{"compound": "β-Si3N4", "space_group": "P63/m", "system": "Os on Si's site, charge -1, spin 1/2, about Cs symmetry, nucleus: Si with 4 N at 1.66 to 1.75 Å, 3.09 Å from the atom with the most spin, mean of 2 alike", "method": "HSE06 hybrid DFT", "remark": "the isotropic part lacks core polarization", "isotropic ²⁹Si hyperfine coupling a [MHz]": -33.7, "axial ²⁹Si hyperfine coupling b (A∥ = a + 2b) [MHz]": -1.81}
{"compound": "diamond cubic Si", "system": "Au-Sb pair (Au_Si–Sb_Si), charge -1, spin 1/2, about Cs symmetry, nucleus: Si with 4 Si at 2.36 to 2.37 Å, 3.8 Å from the atom with the most spin, mean of 2 alike", "method": "r2SCAN on HSE06 geometries", "remark": "the isotropic part lacks core polarization", "isotropic ²⁹Si hyperfine coupling a [MHz]": -23.9, "axial ²⁹Si hyperfine coupling b (A∥ = a + 2b) [MHz]": -3.49}
{"compound": "4H-SiC", "system": "Be-Ge pair (Be_Si–Ge_Si), 4H polytype, charge -1, spin 1/2, on the hexagonal site of Si and the hexagonal site of Si, about C1 symmetry, nucleus: Si with 4 C at 1.85 to 1.90 Å, 1.85 Å from the atom with the most spin, mean of 2 alike", "method": "HSE06 hybrid DFT", "remark": "the isotropic part lacks core polarization", "isotropic ²⁹Si hyperfine coupling a [MHz]": 25.0, "axial ²⁹Si hyperfine coupling b (A∥ = a + 2b) [MHz]": 0.57}